WC gives monoclinic ZrTl2Cl4Br2 (C2/m) a lowest q = 0 optical phonon frequency ν_opt (minus sign if imaginary) of 25.83 cm^-1.
HSE06 gives Ge_In (site 1 of 7) in a sheet of ordered In0.875Ga0.125Se0.625S0.375 (1 in 14) a ΔE_sub of 1.9 eV.
PBEsol predicts that Re substituting for Ti in LiNbO3-type ZnTiO3 (R3c) (1 in 8) has a cell spin magnetic moment of 3 μB.
SevenNet-0 (machine-learned potential) gives monoclinic CuRhIrSc3 (C2/m) a K0 of 132 GPa.
HSE06 predicts that a tetragonal Ni2Pt5Co2Fe(110) slab (P4/mmm) (3.8 Å film) (remark: doubtful: it includes the strain energy of another functional's geometry) has an E_surf of 2.0 J/m2.
HSE06 predicts that As_Mg in MgSiO3 post-perovskite (1 in 6) has a ΔE_sub of 8.0 eV.
HSE06 gives V_Cu^{0} in hexagonal Cu2Pt3Ba (P6/mmm) (36-atom cell) an average DOS within approximately ±0.4 eV of the Fermi level of 0.277 states/eV per atom.
PBEsol predicts that a trigonal ordered Hf0.5Ti1.5BiP(11-20) slab (P3m1) (7.3 Å film) has an E_vac − EF of 4.2 eV.
HSE06 gives a cubic GaCoGe(110) slab (F-43m) (9.8 Å film) an E_vac − EF of 4.7 eV.
PET-OMAD-S (machine-learned potential) gives tetragonal Ca3PClI2 (P4/mmm) a K0 of 37 GPa.
mBEEF gives monoclinic ordered Zr0.5Ti0.5Se2 (C2/m) an average DOS within approximately ±0.4 eV of the Fermi level of 0.145 states/eV per atom.
HISS gives the (001) surface of Y2GaTe (Cmcm) (8.2 Å film) an average DOS within approximately ±0.2 eV of the Fermi level of 0.609 states/eV per atom.